First-principles data

1. W2TeO9 [Cmmm], sheared by +1.5% between the [001] and [010] axes: PBE0@PBE calculated smallest direct gap 3.676 eV
2. anatase TiO2 [I41/amd], -2% biaxial strain in the (100) plane: HSEsol calculated smallest direct gap 3.965 eV; vs measured: unstrained TiO2 (anatase, I41/amd): smallest direct gap 3.5 eV